Calculated properties

Within r²SCAN+rVV10, monoclinic Zr11P4S24 in C2/m is found to have a net moment of 0.00 μB per atom.
rhombohedral Bi2Po2Te in R-3m (temperature: 300, doping: 20) was studied in scattering in proportion to the density of states in r²SCAN with spin-orbit coupling, where its Seebeck coefficient with 10²⁰ electrons per cm³ at 300 K, with scattering in proportion to the density of states equals -27 μV/K and its Seebeck coefficient with 10²⁰ holes per cm³ at 300 K, with scattering in proportion to the density of states equals 11 μV/K.
monoclinic Fe2AsSe3 in Pm was studied in r²SCAN, where its mass that the first step takes up as S equals 3.8 %.
Within r²SCAN+U, CuMgV2O6 in P21/c is found to have a largest atomic moment of 0.79 μB.